DFT results

polar Pca2₁ HfO2 containing Mg on 3.12% of cation sites together with compensating O-site vacancies on 1.56% of O sites, (001) film, 0% epitaxial strain, one Hf31MgO63 SQS supercell
functional: r2SCAN+rVV10
theoretical density: 10.293 g/cm3
effective polar phonon frequency ω_eff: 309 1/cm

Cr-doped m-ZrO2 (P21/c), 18.8 cat% Cr, with 4.69% compensating O vacancies, zero stress, one Zr26Cr6O61 special quasirandom structure (SQS)
functional: r2SCAN+rVV10
theoretical density: 5.555 g/cm3
effective polar phonon frequency ω_eff: 352 1/cm

wurtzite AlN co-doped with Be (12.5% of cation sites) and Hf (12.5% of cation sites), zero stress, one Al36Be6Hf6N48 special quasirandom structure (SQS)
functional: r2SCAN+rVV10
theoretical density: 4.532 g/cm3
effective frequency of polar phonons polarised perpendicular to c: 609 1/cm
effective polar phonon frequency along c: 438 1/cm

Cd-doped m-ZrO2 (P21/c), 3.12 cat% Cd, with 1.56% compensating O vacancies, zero stress, one Zr31CdO63 special quasirandom structure (SQS)
functional: r2SCAN+rVV10
theoretical density: 5.825 g/cm3
effective polar phonon frequency ω_eff: 346 1/cm